Simulation summary

Compound	Space group	Case	Method	Result
ScZr2Bi	Cmcm, No. 63	(001) slab, 8.5 Å thick layer	r2SCAN meta-GGA	average nearest-neighbor distance 3.005 Å; geometric slab thickness excluding atomic radii 6.867 Å; shortest interatomic contact 2.981 Å
NiSn	P6/mmm, No. 191	(10-10) slab, 10.6 Å thick layer	r2SCAN meta-GGA	average nearest-neighbor distance 2.546 Å; geometric slab thickness excluding atomic radii 9.124 Å; shortest interatomic contact 2.451 Å
CoAl2TeO8	Cmmm	(100) surface, 9.2 Å film	r2SCAN meta-GGA	average nearest-neighbor distance 1.871 Å; geometric slab thickness excluding atomic radii 8.666 Å; shortest interatomic contact 1.797 Å
Ru4CuAl5	-	slab cut parallel to the (110) plane, ≈9-Å-thick layer, film plane {310} in the underlying cubic frame, outermost Ru exchanged for Ir	DFT (PBEsol)	average nearest-neighbor distance 2.492 Å; z_max − z_min of the atomic positions 8.100 Å; nearest-neighbor distance between a substituted site and the rest of the film 2.481 Å
Cs2MnBr6	-	slab cut parallel to the (111) plane, ~12 Å thick, indexed on the ordered crystal's axes, outermost Cs replaced by Tl	DFT (PBEsol)	average nearest-neighbor distance 2.658 Å; z_max − z_min of the atomic positions 8.883 Å; nearest-neighbor distance between a substituted site and the rest of the film 3.243 Å
MoIr2Co	I4/mmm, No. 139	(100) slab, 5.7 Å thick layer	r2SCAN meta-GGA	average nearest-neighbor distance 2.619 Å; geometric slab thickness excluding atomic radii 3.800 Å; shortest interatomic contact 2.588 Å
LaRhSi2	Cmcm, No. 63	(001) slab, 4.2 Å thick layer	DFT (PBEsol)	average nearest-neighbor distance 2.524 Å; geometric slab thickness excluding atomic radii 2.083 Å; shortest interatomic contact 2.313 Å
BaAg2Ge2	-	slab cut parallel to the (100) plane, around 9 angstroms thick, outermost silver swapped out for cadmium	DFT (PBEsol)	average nearest-neighbor distance 2.741 Å; z_max − z_min of the atomic positions 7.199 Å; nearest-neighbor distance between a substituted site and the rest of the film 2.608 Å
TiCl2	Fmm2, No. 42	freestanding sheet, 4-layer	HSE06+D3	average nearest-neighbor distance 2.436 Å; z_max − z_min of the atomic positions 22.55 Å; average interlayer distance d 6.467 Å
Ir2CoAl	P3m1	(11-20) surface, 4.1 Å film	DFT (PBEsol)	average nearest-neighbor distance 2.429 Å; geometric slab thickness excluding atomic radii 2.869 Å; shortest interatomic contact 2.199 Å
HfIrCoAl	F-43m	(110) surface, 8.7 Å film	DFT (PBEsol)	average nearest-neighbor distance 2.574 Å; geometric slab thickness excluding atomic radii 6.646 Å; shortest interatomic contact 2.476 Å
PtAg	Pmmn, No. 59	(010) slab, 11.8 Å thick layer	DFT (PBEsol)	average nearest-neighbor distance 2.734 Å; geometric slab thickness excluding atomic radii 9.655 Å; shortest interatomic contact 2.692 Å
Zr6N5	C2/m, No. 12	(110) slab, 4.6 Å thick layer	r2SCAN meta-GGA	average nearest-neighbor distance 2.136 Å; geometric slab thickness excluding atomic radii 3.549 Å; shortest interatomic contact 2.088 Å
FeAs4	C2/m, No. 12	(010) slab, 11.2 Å thick layer	r2SCAN meta-GGA	average nearest-neighbor distance 2.360 Å; geometric slab thickness excluding atomic radii 9.612 Å; shortest interatomic contact 2.324 Å
Au4Al3	I4/mmm, No. 139	(110) slab, 12.2 Å thick layer	r2SCAN meta-GGA	average nearest-neighbor distance 2.611 Å; geometric slab thickness excluding atomic radii 10.06 Å; shortest interatomic contact 2.540 Å
RhPt2Pd8	C2/m, No. 12	(001) slab, 17.7 Å thick layer	r2SCAN meta-GGA	average nearest-neighbor distance 2.696 Å; geometric slab thickness excluding atomic radii 16.98 Å; shortest interatomic contact 2.615 Å
CsMo3S3	P6_3/m, No. 176	(0001) slab, 4.4 Å thick layer	r2SCAN meta-GGA	average nearest-neighbor distance 2.575 Å; geometric slab thickness excluding atomic radii 2.153 Å; shortest interatomic contact 2.421 Å
YNi2Ge	-	(10-10) film, about 10 Å thick (on the ordered crystal's own axes), with Au for the outermost Ni	DFT (PBEsol)	average nearest-neighbor distance 2.536 Å; z_max − z_min of the atomic positions 9.614 Å; nearest-neighbor distance between a substituted site and the rest of the film 2.648 Å
CsAuTe	Pmma, No. 51	(001) slab, 14.5 Å thick layer	HSE06 hybrid DFT	average nearest-neighbor distance 3.005 Å; geometric slab thickness excluding atomic radii 11.53 Å; shortest interatomic contact 2.610 Å
Rb2ZnGe	Cmcm	(010) surface, 11.8 Å film	r2SCAN meta-GGA	average nearest-neighbor distance 2.934 Å; geometric slab thickness excluding atomic radii 11.82 Å; shortest interatomic contact 2.368 Å
Cd2HgZn2Se5	R3m, No. 160	(11-20) slab, 4.2 Å thick layer	HSE06 hybrid DFT	average nearest-neighbor distance 2.483 Å; geometric slab thickness excluding atomic radii 2.739 Å; shortest interatomic contact 2.383 Å
YNi2Al2	I4/mmm	(100) surface, 5.9 Å film	r2SCAN meta-GGA	average nearest-neighbor distance 2.472 Å; geometric slab thickness excluding atomic radii 3.945 Å; shortest interatomic contact 2.297 Å
NiV2Se4	-	slab cut parallel to the (010) plane, around 8 angstroms thick, outermost selenium swapped out for sulfur	DFT (PBEsol)	average nearest-neighbor distance 2.303 Å; z_max − z_min of the atomic positions 7.146 Å; nearest-neighbor distance between a substituted site and the rest of the film 2.210 Å
NaNpCO5	Pmn2_1, No. 31	(100) slab, 4.9 Å thick layer	DFT (PBEsol)	average nearest-neighbor distance 1.594 Å; geometric slab thickness excluding atomic radii 6.984 Å; shortest interatomic contact 1.244 Å
InAlAs2	P3m1, No. 156	(11-20) slab, 8.3 Å thick layer	HSE06 hybrid DFT	average nearest-neighbor distance 2.481 Å; geometric slab thickness excluding atomic radii 6.960 Å; shortest interatomic contact 2.415 Å
W4Ir5Zn	P4/mmm, No. 123	(110) slab, 7.8 Å thick layer	r2SCAN meta-GGA	average nearest-neighbor distance 2.637 Å; geometric slab thickness excluding atomic radii 6.475 Å; shortest interatomic contact 2.584 Å
TiV2Mn	Immm, No. 71	(100) slab, 8.8 Å thick layer	DFT (PBEsol)	average nearest-neighbor distance 2.449 Å; geometric slab thickness excluding atomic radii 7.342 Å; shortest interatomic contact 2.378 Å
BaO	-	(10-10) film, about 8 Å thick, with Ca for the outermost Ba	DFT (PBEsol)	average nearest-neighbor distance 2.382 Å; z_max − z_min of the atomic positions 4.382 Å; nearest-neighbor distance between a substituted site and the rest of the film 2.333 Å
cubic BaF2	-	(110) slab, 8.7 Å thick layer	HSE06 hybrid DFT	average nearest-neighbor distance 2.592 Å; geometric slab thickness excluding atomic radii 6.449 Å; shortest interatomic contact 2.562 Å
HoOF	R-3m, No. 166	(0001) slab, 18.8 Å thick layer	DFT (PBEsol)	average nearest-neighbor distance 2.290 Å; geometric slab thickness excluding atomic radii 17.08 Å; shortest interatomic contact 2.237 Å
La7Bi3N2	Cmmm, No. 65	(010) slab, 12.7 Å thick layer	r2SCAN meta-GGA	average nearest-neighbor distance 2.729 Å; geometric slab thickness excluding atomic radii 10.16 Å; shortest interatomic contact 2.262 Å
LuTaO4	C2/m	(001) surface, 13.4 Å film	HSE06 hybrid DFT	average nearest-neighbor distance 1.950 Å; geometric slab thickness excluding atomic radii 13.23 Å; shortest interatomic contact 1.721 Å